Simulation summary

AgAs2 (No. 139); MACE-MPA-0 (machine-learned potential); total energy with respect to the Pnnm structure: 120.2 meV atom⁻¹